First-principles data

We ran r2SCAN on Hf on Al's site next to Hf on Al's site in theta-Al2O3 [C2/m] (remark: the host may rearrange around Hf_Al–Hf_Al(-1); the host may rearrange around Hf_Al–Hf_Al(-2)) and found that its double acceptor level (−/2−) above Ev is 5.19 eV.